Computed values

At the ωB97M-V/SMD//B3LYP-D4 with no outer waters level, aqueous [MoO2(C2HO4)2(C2O4)]²⁻ (distorted octahedral, singlet, ligand bound by 4 carboxyl O, protonated at carboxyl O ×2; ligand, in any protonation state: oxalate) shows a HOMO energy of -10.150 eV, a LUMO energy (may be a diffuse state) of -0.596 eV, a continuum solvation energy of -634.8 kJ/mol and a dipole moment (about the center of mass) of 6.24 D.
At the ωB97M-V/SMD//B3LYP-D4 with no outer waters level, [Ba(H2PO4)(H2O)8]⁺(aq) (capped square antiprismatic, singlet, ligand bound by 1 phosphoryl O, protonated at phosphoryl O ×2; ligand, in any protonation state: phosphate) shows a HOMO energy of -10.620 eV, a LUMO energy (may be a diffuse state) of 0.272 eV, a continuum solvation energy of -387.4 kJ/mol and a dipole moment (about the center of mass) of 20.82 D.
At the ωB97M-V/SMD//B3LYP-D4 with no outer waters level, the AsO3(H3SiO4)²⁻ ion in water solution (tetrahedral, singlet, ligand bound by 1 O, protonated at O ×3; ligand, in any protonation state: silicate) shows a HOMO energy of -9.606 eV, a LUMO energy (may be a diffuse state) of 0.735 eV, a continuum solvation energy of -880.3 kJ/mol and a dipole moment (about the center of mass) of 8.68 D.
At the ωB97M-V/SMD//B3LYP-D4 with no outer waters level, aqueous [Hg(C2H3O2)(OH)(H2O)2] (distorted seesaw, singlet, ligand bound by 1 carboxyl O; ligand, in any protonation state: acetate) shows a HOMO energy of -10.311 eV, a LUMO energy (may be a diffuse state) of 0.328 eV, a continuum solvation energy of -112.8 kJ/mol and a dipole moment of 6.80 D.
At the ωB97M-V/SMD//B3LYP-D4 with no outer waters level, the SiO2(C6H5O3)(OH)²⁻ ion in water solution (tetrahedral, singlet, ligand bound by 1 phenolic O; ligand, in any protonation state: maltolate) shows a HOMO energy of -8.534 eV, a LUMO energy (may be a diffuse state) of 0.927 eV, a continuum solvation energy of -974.1 kJ/mol and a dipole moment (about the center of mass) of 23.81 D.
According to ωB97M-V/SMD//B3LYP-D4 with no outer waters, aqueous-phase [Fe(C6H19N4)(OH)(H2O)2]3+ (distorted octahedral, sextet, ligand bound by 3 amine N, protonated at amine N; ligand, in any protonation state: triethylenetetramine) has a HOMO energy of -9.826 eV, a LUMO energy (may be a diffuse state) of -1.314 eV, a continuum solvation energy of -1649.7 kJ/mol and a dipole moment (about the center of mass) of 8.80 D.
At the ωB97M-V/SMD//B3LYP-D4 with no outer waters level, [Fe(C2O4)(OH)(H2O)3]- (solvent: water) (octahedral, quintet, ligand bound by 2 carboxyl O; ligand, in any protonation state: oxalate) shows a HOMO energy of -7.865 eV, a LUMO energy (may be a diffuse state) of 0.669 eV, a continuum solvation energy of -438.7 kJ/mol and a dipole moment (about the center of mass) of 14.03 D.
According to ωB97M-V/SMD//B3LYP-D4 with no outer waters, the [La(C2HO4)(H2O)7]²⁺ complex in water (capped square antiprismatic, singlet, ligand bound by 2 carboxyl O, protonated at carboxyl O; ligand, in any protonation state: oxalate) has a HOMO energy of -10.440 eV, a LUMO energy (may be a diffuse state) of 0.284 eV, a continuum solvation energy of -998.9 kJ/mol and a dipole moment (about the center of mass) of 20.67 D.